| Compound | Space group | System | Functional | Remark | Result |
|---|---|---|---|---|---|
| Ta4N3 | I4/mmm | interstitial Ti diffusion, vacancy-ordered B1 superstructure | PBEsol on r²SCAN geometries | not checked against measurements | activation energy for migration within the (001) plane 2.59 eV; 3D migration barrier 2.83 eV; highest saddle-point energy along the Ti diffusion path relative to bulk Ti 9.21 eV |
| amorphous MgAl2O4 | - | reaction Mg-O + HF → Mg-F + H-O of one molecule with one Mg-O bond, at one 1.96 Å bond picked for a low transition state, with the attacked Mg bonded to 5 O, and the leaving O to 2 Al and 1 Mg at angles of 109° and 133° to the bond | rev-vdW-DF2 on r²SCAN+rVV10 geometries | the same calculation in r2SCAN+rVV10 missed its lab check on reaction energies; a learned potential made the glass; other bonds change too; the search is unsure in glasses with a metal; the attacked bond doesn't fully break | reaction energy relative to the gas-phase molecule and the pristine glass (negative = exothermic) -0.60 eV |
| gas-phase proton-transfer reaction Si(OCH3)4 + N2H4 → Si(NHNH2)(OCH3)3 + CH3OH | - | - | transition-state theory with Eckart tunneling on PBE0-D3(BJ)//ωB97X-D3(BJ) | the same calculation in ωB97M-V missed its lab check on rates | log10 k_HPL at 100 °C (k in cm³/molecule/s) -29.1; log10 k_HPL at 200 °C (k in cm³/molecule/s) -26.1; log10 k_HPL at 300 °C (k in cm³/molecule/s) -24.1; log10 k_HPL at 400 °C (k in cm³/molecule/s) -22.6 |
| amorphous ZrO2/amorphous Al2O3 heterostructure | - | Al atom (bonded to 5 O at 1.78 to 1.96 Å; 3.5 Å from the defect's centre; 2.3 Å into the amorphous Al2O3 from the interface) at interstitial H (charge +1; 1.8 Å into the amorphous Al2O3 from the interface) in a stack | HSE06 ΔSCF | atoms' shifts narrowly missed their lab check; one small model of the interface; the frozen core made Al's shifts 12% off in test molecules | defect-induced shift in the Al 2p binding energy of the same atom 0.31 eV |
| a-InZnO (In:Zn = 2:1) | - | In atom (neighbours O at 2.10, 2.12, 2.17 and 2.32 Å; H at 1.77 Å; nearest metal In at 2.98 Å; 1.77 Å from the defect) at an O vacancy with one H 2.8 Å away (charge -1; as H on metal; the missing O was bonded to 3 In; the metals nearest to the vacant site are In at 1.4 Å, Zn at 2.0 Å, Zn at 2.4 Å, In at 2.5 Å and Zn at 3.2 Å) | DFT-r2SCAN | such values missed their lab check, which had only other elements; a learned potential made the glass; the structure isn't a minimum in HSE06; it may ionize in a larger cell; metals trap two of the electrons, and in HSE06 such forms are almost never as stable as charge +1 | ¹¹⁵In quadrupolar coupling constant C_Q -346 MHz; EFG tensor asymmetry 0.04 |
| hydrogen interstitial (H_i) in amorphous In-Sb oxide with In:Sb = 5:1 | - | - | DFT-r2SCAN | a learned potential made the glass; not checked against measurements; the RPA puts such levels lower in energy; some of its traps are shallow in r2SCAN, and may ionise in a larger cell | standard deviation of the (+1/-1) charge transition level over sites 0.11 eV; site-to-site variation (standard deviation) of the +1/-1 level, after any energetically favorable hop at each charge 0.14 eV |
| amorphous multicomponent oxide with In, Ga and Zn cations in a mole ratio of 1:2:1 | - | Ga atom (with a share of the trapped electrons; neighbours O at 1.89, 1.93 and 1.96 Å; nearest metal Ga at 2.44 Å; 1.55 Å from the defect) at an O vacancy (charge 0; the missing O was bonded to 2 Ga and 1 Zn; nearest metals Ga at 1.6 Å, Ga at 1.9 Å, Zn at 2.6 Å, Ga at 3.0 Å and Ga at 3.1 Å) | DFT-r2SCAN | a learned potential made the glass | additional s electron count in the atom's sphere compared with its defect-free value 0.15 |
| an O dangling bond (backed by one Si) with added F near the interface of SiO2 on Si0.75Ge0.25(001) strained to Si | - | 5.4 Å into the amorphous SiO2 from interface 1 | DFT-HSE06 | one site in one model; the site was built around H, so may be tight; a lower structure may be missing; the passivant doesn't stay bonded at the defect; the defect moves or rebonds away from this site; not checked against measurements | binding energy Eb referenced to an isolated F atom, positive for a bound state, with the defect charge unchanged at -1 2.34 eV; E_bind(F) (relative to the isolated atom, εF at the VBM of Si0.75Ge0.25, positive if exothermic) 2.34 eV; F binding energy relative to the gas-phase atom (positive when bound, EF midway between the VBM and CBM of Si0.75Ge0.25) 2.34 eV; energy gain on capture of a neutral F atom from vacuum (Fermi level at the Si0.75Ge0.25 conduction-band minimum, positive if exothermic) 2.34 eV |
| interstitial H in amorphous In-Ge oxide (In:Ge = 5:1) | - | 155-atom sample no. 3 | DD-PBE0 + transition-state theory with r²SCAN prefactors | a learned potential made the glass; the activation energy is too high, to judge by measurements on In-Ga-Zn oxides | activation energy for defect diffusion (charge +1, 100–400 °C) 1.22 eV; log10 D0 (cm²/s), q = +1, 100–400 °C -1.0 |
| (101) face of α-cristobalite SiO2 carrying 4.9 NH2 per nm² | - | etch step (*O)Si(OH)3 + H2O(g) → *OH + Si(OH)4(g) (H2O breaking the last Si-O back bond; once the site has reacted with 2 H2O), 1.63 nm² surface cell | HSE06-D3(BJ)//r²SCAN+rVV10 | the surface is metastable, as it has a lower form | slab LUMO energy vs. vacuum after reaction, with any gas-phase product removed -0.70 eV |
| a-InGaO (In:Ga = 2:1) | - | O atom (bonded to 3 In and 1 Ga; to 3 In without the defect; 2.63 Å from the defect) at interstitial H (charge -1; as H on metal; nearest metals In at 1.8 Å, In at 2.0 Å, Ga at 2.7 Å, In at 3.5 Å and In at 3.6 Å) | DFT-r2SCAN | not checked against measurements; a learned potential made the glass; usually not the lowest form at this charge; includes a lasting rearrangement of the glass; without the cell's charged background, about 0.2 eV higher per unit of positive charge; with the core hole its sign may differ | O 1s BE shift (initial state only) vs. mean O BE of the defect-free film -0.11 eV; initial-state O 1s core-level binding energy shift relative to the same atom in the defect-free structure -0.24 eV |
| Co | Fm-3m | N-O pair (interstitial N and interstitial O), 108-site supercell, 3.65 Å apart, sharing 1 host neighbour, N beside 6 Co, O beside 6 Co | RPBE on rescaled r²SCAN geometries | not checked against measurements | binding energy Eb (positive values indicate an attractive interaction) -0.026 eV |
| a-InZnO (In:Zn = 1:1) | - | In atom (with a share of the trapped electrons; neighbours O at 2.07, 2.12 and 2.35 Å; nearest metal Zn at 2.63 Å; 3.38 Å from the defect) at interstitial H (charge -1; as a hydroxyl; nearest metals Zn at 2.4 Å, Zn at 2.5 Å, Zn at 2.6 Å, Zn at 2.8 Å and In at 3.3 Å) | r²SCAN ΔSCF | not checked against measurements; a learned potential made the glass; it may ionize in a larger cell; metals trap two of the electrons, and in HSE06 such forms are almost never as stable as charge +1; without the cell's charged background, about 0.2 eV higher per unit of positive charge | In 3d core-level binding energy shift relative to the In average in the defect-free film -0.96 eV |
| zinc blende AlN co-doped with 8.33% Be and 8.33% Ge on the cation sites | - | cell and ions relaxed to zero stress, single Al40Be4Ge4N48 SQS cell | DFT-r2SCAN | not checked against measurements | unit-cell edge length a 4.347 angstrom |
| (10-10) surface of AlN with one NH2 group bonded to each outermost aluminum and one hydrogen atom to each outermost nitrogen | - | band of the rock of CH3 bonded to Si (mixed with the antisymmetric Si-C stretch of CH3 bonded to Si; the 3rd highest in wavenumber of 3 such; one mode per cell) at the reacting site after the step N-H* + SiMe3(NMe2) → N-SiMe3* + HNMe2, cell area 0.9 nm² | DFT-PBEsol | not checked against measurements; the product may have lower forms | out-of-plane IR intensity per cell 0.1 km/mol |
| a-InGaO (In:Ga = 1:2) | - | O atom (neighbours Ga at 1.86 Å (which has 5 O), Ga at 1.93 Å (5 O), In at 2.44 Å (6 O); 2.87 Å from the defect) at an O vacancy (charge +2; the missing O was bonded to 1 In and 2 Ga; nearest metals Ga at 2.1 Å, Ga at 2.4 Å, Ga at 2.8 Å, In at 3.2 Å and Ga at 3.4 Å), 1 eV smearing, energy calibration from the experimental ZnO peak position | LAK with a full core hole on r²SCAN geometries | such values missed their lab check; a learned potential made the glass; includes a lasting rearrangement of the glass | O K-edge onset energy (σ = 0.25 Mb) 531.22 eV; normalized first moment of the O K-edge XAS spectrum over 528–548 eV 538.29 eV; position of the 1st of 4 absorption peaks at the O K edge 532.6 eV; O K-edge absorption peak energy (2nd of 4 peaks) 535.9 eV; energy position of peak 3 of 4 in the O K-edge absorption spectrum 538.3 eV; O K-edge XANES peak energy (peak 4 of 4) 547.0 eV |